Computed values

r²SCAN+rVV10 predicts that InTe3 (space group P4/nmm) has a ρ of 6.62 g/cm³, an E_hull (compound itself excluded from the hull) of 82 meV per atom, a cohesive energy of the solid of 2.73 eV per atom and a DOS at the Fermi level of 0.26 per eV per atom.
r²SCAN+rVV10 gives La5Os2Si2Sb2O3Br (space group P4/nmm) a bulk modulus B0 of 79 GPa.
r²SCAN+rVV10 gives TlCdCl3 (space group Pnma) a total magnetic moment per atom of 0.00 μ_B/atom.
As measured, CO2 (Pa-3) has a density of 1.56 g/cm³ (cubic, 194 K). r²SCAN+rVV10 gives dry ice (CO2) a ρ of 1.81 g/cm³, an E_hull (compound itself excluded from the hull) of -217 meV per atom and a cohesive energy of the solid of 5.85 eV per atom.